sodium dineptunate (space group C2/m)
functional: r2SCAN+U
mean Bader charge (Na): 0.91 e
mean Bader charge (Np): 2.85 e
mean Bader charge (O): -1.07 e

HfInLiCl6 (space group P-31c)
functional: r2SCAN+rVV10
nearest neighbours (Hf–Cl): 2.46 Å
nearest neighbours (Li–Cl): 2.54 Å
nearest neighbours (In–Cl): 3.11 Å